Crystal  System  Theory  Remark  Result
Sn(OH)3-NHSn(OH)3 + H2O reaction (aq, Sn–N cleavage, cluster model of oxidized Sn nitride surface)  model with 3 extra explicit waters, bond hydrolysis in pure water  LC-ωPBE-D3(BJ)/SMD//B3LYP-D4  this method missed its lab check; the metal has fewer neighbors than in many solids, so may react far more easily than its film; the metal may hold too few waters; ωB97M-V's barriers on metals are below measured ones; forms with a further bridge, which can be much lower, were left out  Gibbs energy barrier at 25 °C (largest rise from the reactants or any minimum reached first) 70.6 kJ/mol; log10 of the Eyring rate per bond in s⁻¹ (25 °C, in pure water) 0.4
In-O hydrolysis step in acidic wet etching of In2O3 (modeled by the In(OH)F(H2O)-OIn(OH)2(H2O) cluster) with aqueous H3O⁺  3 extra explicit H2O, [etchant] = 1 M, hydrolysis pathway  LC-ωPBE-D3(BJ)/SMD//B3LYP-D4  this method missed its lab check; the metal has fewer neighbors than in many solids, so may react far more easily than its film; the metal may hold too few waters; ωB97M-V's barriers on metals are below measured ones; forms with a further bridge, which can be much lower, were left out  Gibbs energy barrier at 25 °C (largest rise from the reactants or any minimum reached first) 38.7 kJ/mol; log10 of the Eyring rate per bond in s⁻¹ (25 °C, 1 mol/L of etchant) 6.0
Si-N cleavage reaction in silicon nitride wet etching by aqueous HF2⁻ (model cluster Si(NH2)3-NH2)  4 extra explicit H2O, [etchant] = 1 M, associative pathway  LC-ωPBE-D3(BJ)/SMD//B3LYP-D4  this method missed its lab check; ωB97M-V's Si-N barriers are far below those from measured etch rates  Gibbs energy barrier at 25 °C (largest rise from the reactants or any minimum reached first) 31.0 kJ/mol; log10 of the Eyring rate per bond in s⁻¹ (25 °C, 1 mol/L of etchant) 7.4
Si-O bond breaking by H3PO4 in the water-solvated Si(CH3)F2-OSiH3 cluster model of a low-permittivity organosilicate  plus 3 explicit H2O, etchant conc. 1 M, proceeding associatively on a path other than the lowest found  LC-ωPBE-D3(BJ)/SMD//B3LYP-D4  this method missed its lab check  Gibbs energy barrier at 25 °C (largest rise from the reactants or any minimum reached first) 68.2 kJ/mol
wet-etch step in which HF and H3O⁺ in water jointly break the Sc-N bond of the ScN cluster model ScCl2(H2O)-NHSc(OH)2(H2O)  microsolvated by 3 additional H2O, c(preassociated etchant) = 1 mol/L, entering ligand first adds to the metal center  ωB97M-V/C-PCM//B3LYP-D4  this method missed its lab check; a structure keeps a stray imaginary mode; rough, as its top isn't a saddle; the metal has fewer neighbors than in many solids, so may react far more easily than its film; the metal may hold too few waters; ωB97M-V's barriers on metals are below measured ones; forms with a further bridge, which can be much lower, were left out  Gibbs energy barrier at 25 °C (largest rise from the reactants or any minimum reached first) 78.0 kJ/mol; log10 of the Eyring rate per bond in s⁻¹ (25 °C, 1 mol/L of preassociated etchant) -0.9
cleavage of the Si-H bond of Si(OSiH3)2(SiH3)-H by H2O with NH3 assistance in water (model of the native oxide of Si)  3 extra explicit H2O, [etchant] = 1 M, associative pathway  ωB97M-V/C-PCM//B3LYP-D4  this method missed its lab check  Gibbs energy barrier at 25 °C (largest rise from the reactants or any minimum reached first) 69.7 kJ/mol; log10 of the Eyring rate per bond in s⁻¹ (25 °C, 1 mol/L of etchant) 0.6
Si-C bond breaking by H3PO4 in the water-solvated Si(OSiH3)2(OH)-CH3 cluster model of a low-permittivity organosilicate  adduct-free direct pathway, 1 M etchant, 3 added explicit waters  LC-ωPBE-D3(BJ)/SMD//B3LYP-D4  this method missed its lab check  Gibbs energy barrier at 25 °C (largest rise from the reactants or any minimum reached first) 184.9 kJ/mol; log10 of the Eyring rate per bond in s⁻¹ (25 °C, 1 mol/L of etchant) -19.6
aqueous reaction in which H2O2 combined with HF oxidizes the silicon–silicon bond of Si(SiH3)2F-SiH3 (a molecular model of silicon)  3 additional explicit water molecules, 1 M preassociated etchant, stepwise oxidation  ωB97M-V/SMD//B3LYP-D4  this method missed its lab check  Gibbs energy barrier at 25 °C (largest rise from the reactants or any minimum reached first) 87.8 kJ/mol; log10 of the Eyring rate per bond in s⁻¹ (25 °C, 1 mol/L of preassociated etchant) -2.6
HF2⁻-induced Ge–Ge cleavage of GeH2(GeH3)-GeH3 in water (cluster model for Ge)  adduct-free direct pathway, 1 M etchant, 6 added explicit waters  PBE0-D3(BJ)/SMD//B3LYP-D4  this method missed its lab check; rough, as its top isn't a saddle; ωB97M-V's barriers for Ge and SiGe are far above those from measured etch rates  Gibbs energy barrier at 25 °C (largest rise from the reactants or any minimum reached first) 155.9 kJ/mol; log10 of the Eyring rate per bond in s⁻¹ (25 °C, 1 mol/L of etchant) -14.5
the aqueous oxidation of the Al-P bond of Al(OH)2(H2O)-PH2 (a cluster model of AlP) by Br2  3 further explicit waters, etchant at 1 mol/L, multistep oxidation  ωB97M-V/C-PCM//B3LYP-D4  this method missed its lab check; rough, as its top isn't a saddle; the metal has fewer neighbors than in many solids, so may react far more easily than its film; the metal may hold too few waters; ωB97M-V's barriers on metals are below measured ones  Gibbs energy barrier at 25 °C (largest rise from the reactants or any minimum reached first) 0.6 kJ/mol; log10 of the Eyring rate per bond in s⁻¹ (25 °C, 1 mol/L of etchant) 12.7
cleavage of the Si-N bond in Si(NHSiH3)(NH2)2-NH2 (Si3N4 cluster model) by aqueous HF in the presence of HCl  1 M pre-complexed etchant, +3 explicit H2O, associative route, alternative to the lowest route found  LC-ωPBE-D3(BJ)/SMD//B3LYP-D4  this method missed its lab check; ωB97M-V's Si-N barriers are far below those from measured etch rates  Gibbs energy barrier at 25 °C (largest rise from the reactants or any minimum reached first) 36.2 kJ/mol
the aqueous cleavage of the Si-N bond of Si(NHSiH3)(NH2)2-NH2 (a cluster model of silicon nitride) by H3PO4 with H3O⁺  3 further explicit waters, etchant at 1 mol/L, its parts already together, associative path  ωB97M-V/C-PCM//B3LYP-D4  this method missed its lab check; ωB97M-V's Si-N barriers are far below those from measured etch rates  Gibbs energy barrier at 25 °C (largest rise from the reactants or any minimum reached first, even off the path) 29.7 kJ/mol; log10 of the Eyring rate per bond in s⁻¹ (25 °C, 1 mol/L of preassociated etchant) 7.6
hydrolysis of the Si–O bond in the SiO2 cluster model SiF3-OSiH3 by H2O in aqueous solution  microsolvated by 4 additional waters, in pure water, associative channel  DLPNO-CCSD(T)/CBS//B3LYP-D4 plus ωB97M-V/SMD solvation  this method missed its lab check  Gibbs energy barrier at 25 °C (largest rise from the reactants or any minimum reached first) 40.8 kJ/mol; log10 of the Eyring rate per bond in s⁻¹ (25 °C, in pure water) 5.6
wet-etch step in which HF and H3O⁺ in water jointly break the Sc-N bond of the ScN cluster model Sc(OH)F(H2O)-NHSc(OH)2(H2O)  microsolvated by 3 additional H2O, c(preassociated etchant) = 1 mol/L, entering ligand first adds to the metal center  r2SCAN-D4/SMD//B3LYP-D4  this method missed its lab check; the metal has fewer neighbors than in many solids, so may react far more easily than its film; the metal may hold too few waters; ωB97M-V's barriers on metals are below measured ones; forms with a further bridge, which can be much lower, were left out  Gibbs energy barrier at 25 °C (largest rise from the reactants or any minimum reached first) 43.0 kJ/mol; log10 of the Eyring rate per bond in s⁻¹ (25 °C, 1 mol/L of preassociated etchant) 5.3
oxidation by HO2⁻(aq) of the Si-C bond of the Si(OH)2F-CH3 cluster, a model of low-k organosilicate  with 3 extra water molecules treated explicitly, 1 mol L⁻¹ etchant, oxidation via a multistep mechanism  LC-ωPBE-D3(BJ)/SMD//B3LYP-D4  this method missed its lab check  Gibbs energy barrier at 25 °C (largest rise from the reactants or any minimum reached first) 158.0 kJ/mol; log10 of the Eyring rate per bond in s⁻¹ (25 °C, 1 mol/L of etchant) -14.9
aqueous Si-O scission with F⁻ as the etching species (Si(OH)2F-OSiH3 cluster for SiO2)  6 extra explicit H2O, [etchant] = 1 M, associative pathway  LC-ωPBE-D3(BJ)/SMD//B3LYP-D4  this method missed its lab check  Gibbs energy barrier at 25 °C (largest rise from the reactants or any minimum reached first) 65.3 kJ/mol; log10 of the Eyring rate per bond in s⁻¹ (25 °C, 1 mol/L of etchant) 1.4